Computed values

- amorphous In-Ga-Zn oxide (In:Ga:Zn = 3:1:1), O atom (bonded to 2 In, 1 Ga and 1 Zn; to 3 In and 1 Ga without the defect; 3.57 Å from the defect) at interstitial H (charge -1; as a hydroxyl; nearest metals Ga at 2.3 Å, In at 2.5 Å, In at 2.5 Å, In at 2.8 Å and Ga at 2.9 Å): HSE06 on r2SCAN geometries (remark: such values missed their lab check; a learned potential made the glass; it may ionize in a larger cell; metals trap two of the electrons, and in HSE06 such forms are almost never as stable as charge +1; includes a lasting rearrangement of the glass) C_Q (e²qQ/h) of ¹⁷O 1.87 MHz
- amorphous 1:1:2 indium-gallium-zinc oxide, O atom (bonded to 1 In, 1 Ga and 2 Zn; 2.93 Å from the defect) at an O vacancy (charge 0; the missing O was bonded to 1 In, 1 Ga and 2 Zn; nearest metals Zn at 1.8 Å, Ga at 2.1 Å, In at 2.5 Å, Zn at 2.6 Å and Zn at 2.9 Å): HSE06 on r2SCAN geometries (remark: such values missed their lab check; a learned potential made the glass) C_Q (e²qQ/h) of ¹⁷O -3.62 MHz
- InGaZnO4 (amorphous, low density, 5.53 g/cm³), O atom (bonded to 1 In, 1 Ga and 1 Zn at 1.85 to 2.05 Å), defect-free, quenched sample 2: r2SCAN with semicore states (remark: such values missed their lab check; a learned potential made the glass) C_Q (e²qQ/h) of ¹⁷O 4.59 MHz
- amorphous In-Ga oxide (In:Ga = 1:5), O atom (bonded to 1 In and 2 Ga; 2.79 Å from the defect) at an O vacancy holding two H (charge 0; as two H on metals; the missing O was bonded to 1 In and 3 Ga; nearest metals Ga at 2.1 Å, Ga at 2.1 Å, In at 2.3 Å, Ga at 2.8 Å and In at 3.5 Å): HSE06 on r2SCAN geometries (remark: such values missed their lab check; a learned potential made the glass) C_Q (e²qQ/h) of ¹⁷O 5.76 MHz
- amorphous ternary oxide containing indium and zinc in a mole ratio of 1 to 3, O atom (bonded to 2 In and 2 Zn; 2.64 Å from the defect) at interstitial H (charge -1; as H on metal; nearest metals In at 2.0 Å, In at 2.1 Å, Zn at 2.4 Å, Zn at 2.6 Å and Zn at 2.7 Å): r2SCAN (remark: such values missed their lab check; a learned potential made the glass; usually not the lowest form at this charge; the sign means little, as η is near 1) C_Q (e²qQ/h) of ¹⁷O -2.06 MHz, EFG tensor asymmetry 0.95
- amorphous 1:3:6 indium-gallium-zinc oxide, O atom (bonded to 2 Ga and 1 Zn; 3.77 Å from the defect) at interstitial H (charge -1; as a hydroxyl; nearest metals Ga at 2.3 Å, Zn at 2.4 Å, Zn at 2.7 Å, Zn at 2.8 Å and In at 3.0 Å): r2SCAN (remark: such values missed their lab check; a learned potential made the glass; metals trap two of the electrons, and in HSE06 such forms are almost never as stable as charge +1) C_Q (e²qQ/h) of ¹⁷O 5.27 MHz, EFG tensor asymmetry 0.53
- amorphous 1:4:1 indium-gallium-zinc oxide, O atom (bonded to 2 Ga and 1 Zn; 3.70 Å from the defect) at interstitial H (charge +1; as a hydroxyl; nearest metals Ga at 2.5 Å, Zn at 2.5 Å, In at 3.0 Å, Ga at 3.4 Å and In at 3.4 Å): r2SCAN (remark: such values missed their lab check; a learned potential made the glass) C_Q (e²qQ/h) of ¹⁷O 4.90 MHz, EFG tensor asymmetry 0.29
- amorphous In-Ga-Zn oxide (In:Ga:Zn = 5:1:3), O atom (of a hydroxyl; neighbours Ga at 1.90 Å (which has 4 O), Zn at 1.99 Å (4 O); H at 0.966 Å; 0.97 Å from the defect) at interstitial H (charge +1; as a hydroxyl; nearest metals Ga at 2.4 Å, Zn at 2.5 Å, Zn at 2.6 Å, Zn at 3.1 Å and Ga at 3.2 Å): LAK on r2SCAN geometries (remark: such values missed their lab check; a learned potential made the glass; includes a lasting rearrangement of the glass; the sign means little, as η is near 1) C_Q (e²qQ/h) of ¹⁷O -7.18 MHz, EFG tensor asymmetry 0.94
- amorphous 2:3:1 indium-gallium-zinc oxide, O atom (bonded to 2 Ga; 3.45 Å from the defect) at an O vacancy holding one H (charge -1; as H on metal; the missing O was bonded to 1 In, 2 Ga and 1 Zn; nearest metals Zn at 1.5 Å, Ga at 1.8 Å, Ga at 2.1 Å, Zn at 2.6 Å and In at 3.6 Å): LAK on r2SCAN geometries (remark: such values missed their lab check; a learned potential made the glass; metals trap two of the electrons, and in HSE06 such forms are almost never as stable as charge +1) C_Q (e²qQ/h) of ¹⁷O -4.76 MHz
- amorphous In-Ga-Zn oxide (In:Ga:Zn = 1:3:2), O atom (bonded to 2 Ga and 1 Zn at 1.84 to 2.03 Å), defect-free, quenched sample 7: LAK on r2SCAN geometries (remark: such values missed their lab check; a learned potential made the glass) C_Q (e²qQ/h) of ¹⁷O 5.04 MHz
- amorphous form of Ga2O3, O atom (bonded to 2 Ga at 1.76 to 1.80 Å), defect-free, quenched sample 3: HSE06 on r2SCAN geometries (remark: such values missed their lab check; a learned potential made the glass) C_Q (e²qQ/h) of ¹⁷O -5.90 MHz
- amorphous 4:2:3 indium-gallium-zinc oxide, O atom (neighbours Ga at 1.87 Å (which has 4 O), In at 2.13 Å (4 O), In at 2.16 Å (5 O); 2.76 Å from the defect) at an O vacancy (charge 0; the missing O was bonded to 1 In, 1 Ga and 2 Zn; nearest metals Ga at 1.7 Å, Zn at 1.9 Å, Zn at 2.0 Å, In at 2.9 Å and Ga at 3.2 Å): LAK on r2SCAN geometries (remark: such values missed their lab check; a learned potential made the glass; the sign means little, as η is near 1) C_Q (e²qQ/h) of ¹⁷O -4.29 MHz, EFG tensor asymmetry 0.96
- amorphous form of In2O3, O atom (bonded to 4 In at 2.17 to 2.22 Å), defect-free, quenched sample 4: r2SCAN with semicore states (remark: such values missed their lab check; a learned potential made the glass) C_Q (e²qQ/h) of ¹⁷O -2.07 MHz
- amorphous 2:1:1 indium-gallium-zinc oxide, O atom (bonded to 3 In and 1 Ga at 1.92 to 2.47 Å), defect-free, quenched sample 7: HSE06 on r2SCAN geometries (remark: such values missed their lab check; a learned potential made the glass) C_Q (e²qQ/h) of ¹⁷O -2.58 MHz
- amorphous Ga-Zn oxide (Ga:Zn = 5:1), O atom (bonded to 3 Ga and 1 Zn; 3.27 Å from the defect) at interstitial H (charge -1; as H on metal; nearest metals Ga at 1.6 Å, Ga at 2.4 Å, Ga at 2.9 Å, Ga at 3.0 Å and Zn at 3.1 Å): HSE06 on r2SCAN geometries (remark: such values missed their lab check; a learned potential made the glass; usually not the lowest form at this charge) C_Q (e²qQ/h) of ¹⁷O 1.56 MHz
- amorphous 3:2:1 indium-gallium-zinc oxide, O atom (bonded to 2 Ga and 1 Zn; to 1 In, 2 Ga and 1 Zn without the defect; 2.39 Å from the defect) at an O vacancy holding one H (charge +1; as H on metal; the missing O was bonded to 2 In and 2 Ga; nearest metals Ga at 2.1 Å, In at 2.2 Å, In at 2.2 Å, Ga at 2.4 Å and In at 3.5 Å): LAK on r2SCAN geometries (remark: such values missed their lab check; a learned potential made the glass) C_Q (e²qQ/h) of ¹⁷O 3.58 MHz
- amorphous 4:1:1 indium-gallium-zinc oxide, O atom (bonded to 2 In and 2 Ga; 2.98 Å from the defect) at interstitial H (charge +1; as a hydroxyl; nearest metals In at 2.4 Å, In at 2.6 Å, In at 2.7 Å, Zn at 2.7 Å and In at 3.1 Å): r2SCAN (remark: such values missed their lab check; a learned potential made the glass) C_Q (e²qQ/h) of ¹⁷O 2.33 MHz, EFG tensor asymmetry 0.59
- amorphous ternary oxide containing indium and zinc in a mole ratio of 1 to 5, O atom (of a hydroxyl; neighbours Zn at 2.00 Å (which has 3 O), Zn at 2.01 Å (4 O), Zn at 2.02 Å (4 O); H at 1.021 Å; 1.02 Å from the defect) at interstitial H (charge -1; as a hydroxyl; nearest metals Zn at 2.4 Å, Zn at 2.5 Å, Zn at 2.5 Å, Zn at 2.6 Å and Zn at 2.7 Å): HSE06 on r2SCAN geometries (remark: such values missed their lab check; a learned potential made the glass; metals trap two of the electrons, and in HSE06 such forms are almost never as stable as charge +1; includes a lasting rearrangement of the glass; the sign means little, as η is near 1) C_Q (e²qQ/h) of ¹⁷O 3.39 MHz, EFG tensor asymmetry 0.70
- amorphous In-Ga-Zn oxide (In:Ga:Zn = 5:1:6), O atom (bonded to 2 In and 2 Zn; 3.66 Å from the defect) at an O vacancy holding one H (charge +1; as H on metal; the missing O was bonded to 2 In and 2 Zn; nearest metals Zn at 2.0 Å, In at 2.3 Å, Zn at 2.4 Å, In at 2.5 Å and Zn at 2.9 Å): HSE06 on r2SCAN geometries (remark: such values missed their lab check; a learned potential made the glass) C_Q (e²qQ/h) of ¹⁷O 1.78 MHz
- amorphous 1:1:4 indium-gallium-zinc oxide, O atom (bonded to 2 Ga and 2 Zn; to 2 Ga and 1 Zn without the defect; 3.41 Å from the defect) at an O vacancy holding two H (charge 0; as two H on metals; the missing O was bonded to 2 Ga and 1 Zn; nearest metals Zn at 1.9 Å, Ga at 1.9 Å, Ga at 2.1 Å, Ga at 3.0 Å and Ga at 3.1 Å): HSE06 on r2SCAN geometries (remark: such values missed their lab check; a learned potential made the glass; includes a lasting rearrangement of the glass) C_Q (e²qQ/h) of ¹⁷O -3.63 MHz
- amorphous ternary oxide containing indium and gallium in a mole ratio of 2 to 1, O atom (bonded to 3 In and 1 Ga at 2.04 to 2.26 Å), defect-free, quenched sample 2: HSE06 on r2SCAN geometries (remark: such values missed their lab check; a learned potential made the glass) C_Q (e²qQ/h) of ¹⁷O -1.76 MHz
- amorphous 3:1:2 indium-gallium-zinc oxide, O atom (bonded to 2 In, 1 Ga and 1 Zn; to 1 In, 1 Ga and 2 Zn without the defect; 2.93 Å from the defect) at an O vacancy (charge 0; the missing O was bonded to 2 In and 1 Ga; nearest metals In at 1.5 Å, In at 1.6 Å, Ga at 2.9 Å, Ga at 3.1 Å and In at 3.4 Å): LAK on r2SCAN geometries (remark: such values missed their lab check; a learned potential made the glass; it may ionize in a larger cell; includes a lasting rearrangement of the glass) C_Q (e²qQ/h) of ¹⁷O -2.06 MHz
- amorphous 2:1:2 indium-gallium-zinc oxide, O atom (bonded to 2 In and 2 Zn at 1.98 to 2.23 Å), defect-free, quenched sample 2: HSE06 on r2SCAN geometries (remark: such values missed their lab check; a learned potential made the glass) C_Q (e²qQ/h) of ¹⁷O -2.00 MHz
- amorphous In-Ga oxide (In:Ga = 1:2), O atom (bonded to 1 In and 2 Ga; 3.18 Å from the defect) at an O vacancy holding one H (charge -1; as H on metal; the missing O was bonded to 2 In and 1 Ga; nearest metals Ga at 1.5 Å, In at 2.0 Å, In at 2.4 Å, Ga at 3.0 Å and Ga at 3.4 Å): r2SCAN (remark: such values missed their lab check; a learned potential made the glass; metals trap two of the electrons, and in HSE06 such forms are almost never as stable as charge +1) C_Q (e²qQ/h) of ¹⁷O 4.91 MHz, EFG tensor asymmetry 0.46
- amorphous ternary oxide containing gallium and zinc in a mole ratio of 1 to 2, O atom (bonded to 1 Ga and 2 Zn at 1.92 to 1.94 Å), defect-free, quenched sample 2: HSE06 on r2SCAN geometries (remark: such values missed their lab check; a learned potential made the glass) C_Q (e²qQ/h) of ¹⁷O 5.18 MHz
- amorphous 1:2:1 indium-gallium-zinc oxide, O atom (bonded to 1 In and 2 Ga; 3.60 Å from the defect) at an O vacancy (charge 0; the missing O was bonded to 1 Ga and 3 Zn; nearest metals Zn at 1.5 Å, Zn at 1.6 Å, Zn at 1.6 Å, Ga at 2.7 Å and In at 3.5 Å): r2SCAN (remark: such values missed their lab check; a learned potential made the glass) C_Q (e²qQ/h) of ¹⁷O 5.15 MHz, EFG tensor asymmetry 0.48
- amorphous In-Ga oxide (In:Ga = 3:1), O atom (bonded to 2 In and 2 Ga at 1.99 to 2.22 Å), defect-free, quenched sample 1: HSE06 on r2SCAN geometries (remark: such values missed their lab check; a learned potential made the glass) C_Q (e²qQ/h) of ¹⁷O 2.36 MHz